compound	system	functional	remark	result
Sr interstitial in a-SiO2	charge: +2, configurational average over supercells	r²SCAN	a learned potential made the glass	Bader atomic charge of Sr at the migration starting point 1.75 e; M_tot (initial state of migration) 0 μB; d_min(Sr–X), X = any atom, migration initial state 2.59 Å; E_strain of the glass (initial state of migration) 1.27 eV
one Sr atom on free-standing pristine monolayer 1H-TaS2	where it lands	rev-vdW-DF2	-	Bader partial charge of strontium 1.51 e; m_Hirshfeld(Sr) 0.00 μB; total magnetization 0 μB; minimum Sr–S distance 2.72 Å
one Sr atom on suspended graphene bearing a triple-vacancy defect	where the adatom comes to rest	r2SCAN+rVV10	-	Bader partial charge of strontium 1.50 e; m_Hirshfeld(Sr) 0.00 μB; total magnetization 0 μB; minimum Sr–C distance 2.40 Å
an extra Sr atom in hydrogenated amorphous silicon carbonitride (SiCN:H) with 39% H	charge +2, mean over cells' lowest sites	r²SCAN	the glass is a bond-switching model	Bader partial charge of strontium 1.65 e; total magnetization 0 μB
extra strontium atom in CH2-bridged organosilicate glass (SiCOH) with a CH2 bridge fraction of 0.25	charge: +2, configurational average over supercells	r²SCAN	the glass is a bond-switching model	Bader atomic charge of Sr at the migration starting point 1.72 e; M_tot (initial state of migration) 0 μB; d_min(Sr–X), X = any atom, migration initial state 2.53 Å; E_strain of the glass (initial state of migration) 1.26 eV
antiferrodistortive STO	point defect Zr(Ti), charge 0, atom: Sr with 12 O at 2.63 to 2.92 Å, 3.4 Å from the defect	r²SCAN	-	Sr Bader charge q (ground state) 1.62 e; change in Sr Bader charge relative to the perfect crystal -0.01 e